Task: estimate the MGGAC result for Al1 As3 Ga1 In1 (#156).
Answer: directional harmonic mean hole mass ⟨1/m$_h$*⟩⁻¹ 0.253 m₀